Q: What does r2SCAN give for Y3NiGa3Sn2 [P31m]?
A: The cell length a is 7.261 angstrom and the c-axis lattice parameter is 4.250 angstrom.

Q: What does r2SCAN give for Ti4Cu3O12 [Im-3]?
A: The cell length a is 7.311 angstrom.

Q: What does r2SCAN give for Sc on the Zr site in tetragonal CaZrCu2 [P4/mmm, No. 123] (1 of 8 replaced)?
A: The cell length a is 3.375 angstrom, the c-axis lattice parameter is 6.880 angstrom, the ⟨d⟩ from the doped site to its 8 NNs is 2.770 angstrom and the relative variation of the volume per atom is -0.105 %.

Task: estimate the r2SCAN result for Sr2RhAuN [P4/mmm].
Answer: cell length a 5.379 angstrom, c-axis lattice parameter 3.785 angstrom, mass per unit volume 7.416 g/cm³, mean NN distance 2.491 angstrom and average distance from N to its 2 nearest neighbors 1.892 angstrom

Q: What does PBEsol give for a (100) film of Fe4Pt2Pd2Ni (approximately 11 Å thick, indexed in the unit cell of the ordered structure)?
A: The cell length a is 3.631 angstrom, the lattice parameter b is 6.011 angstrom, the mean NN distance is 2.514 angstrom and the z_max − z_min of the atomic positions is 9.512 angstrom.

Q: What does r2SCAN give for orthorhombic CdHg6SeTe6 [Imm2, No. 44]?
A: The cell length a is 4.610 angstrom, the lattice parameter b is 32.24 angstrom, the c-axis lattice parameter is 6.502 angstrom, the mass per unit volume is 7.426 g/cm³, the mean NN distance is 2.791 angstrom and the average distance from Te to its 4 nearest neighbors is 2.840 angstrom.

Q: What does r2SCAN give for Mo substituting for W in Zn3WN4 [Pmn21] (1 in 4)?
A: The cell length a is 6.511 angstrom, the lattice parameter b is 5.632 angstrom, the c-axis lattice parameter is 5.305 angstrom, the ⟨d⟩ from the doped site to its 4 NNs is 1.867 angstrom and the relative variation of the volume per atom is -0.165 %.

Task: estimate the r2SCAN result for Sc on the Ta site in rhombohedral Ti2TaRu4Al [R3m, No. 160] (1 of 4 replaced).
Answer: cell length a 4.344 angstrom, c-axis lattice parameter 21.30 angstrom, ⟨d⟩ from the doped site to its 8 NNs 2.703 angstrom and relative variation of the volume per atom 0.041 %

Task: estimate the r2SCAN result for orthorhombic Zr2Ti4VN7 [Imm2, No. 44].
Answer: cell length a 3.066 angstrom, lattice parameter b 4.342 angstrom and c-axis lattice parameter 21.41 angstrom

Q: What does r²SCAN+rVV10 give for Nb substituting for In in InSiTe3 [P-31m] (1 in 6)?
A: The cell length a is 7.095 angstrom, the c-axis lattice parameter is 7.093 angstrom, the ⟨d⟩ from the doped site to its 6 NNs is 2.839 angstrom and the relative variation of the volume per atom is -1.503 %.

Task: estimate the r2SCAN result for Pt on the Cd site in stannite Cu2CdSnS4 (1 of 4 replaced).
Answer: cell length a 5.566 angstrom, c-axis lattice parameter 10.78 angstrom, ⟨d⟩ from the doped site to its 4 NNs 2.364 angstrom and relative variation of the volume per atom -1.539 %

Task: estimate the r2SCAN result for tetragonal Y3Pd12Ag [P4/mmm, No. 123].
Answer: cell length a 4.074 angstrom and c-axis lattice parameter 16.17 angstrom

Q: What does r2SCAN give for rhombohedral Mn4GeS8 [R-3m, No. 166]?
A: The cell length a is 6.942 angstrom and the c-axis lattice parameter is 17.90 angstrom.

Task: estimate the r2SCAN result for LiLa2FeO6 [R-3] (remark: not the ground state).
Answer: cell length a 5.447 angstrom and c-axis lattice parameter 13.09 angstrom

Task: estimate the PBEsol result for Ti3V2CrC6 [C2/m].
Answer: cell length a 15.34 angstrom, lattice parameter b 2.954 angstrom and c-axis lattice parameter 5.142 angstrom

Task: estimate the r2SCAN result for Sc on the Au site in L12 AuCu3 (1 of 8 replaced).
Answer: cell length a 3.743 angstrom, ⟨d⟩ from the doped site to its 12 NNs 2.660 angstrom and relative variation of the volume per atom 0.822 %